Computed values

formula  case  functional  remark  log10 of the Eyring rate constant per bond (s⁻¹) at 80 °C and 1 M etchant
cleavage of the Ge–Ge bond in Ge(GeH3)F2-GeH3 (Ge cluster model) by HF in aqueous solution  3 additional explicit water molecules, 1 M etchant, direct pathway without adduct formation  PBE0-D3(BJ)/SMD//B3LYP-D4  this method missed its lab check; the change with temperature is unreliable; ωB97M-V's barriers for Ge and SiGe are far above those from measured etch rates  -10.6